Computed values

formula; symmetry; functional; result
PdCuGa₂; P4/mmm; r2SCAN+SOC; average volume per atom 14 Å³/atom
CdInSbTe; R3m; DFT-PBEsol; "unit-cell parameter a 4.599 Å; unit cell dimension c 22.60 Å; calculated density 5.737 g/cc; average nearest-neighbour interatomic distance 2.801 Å"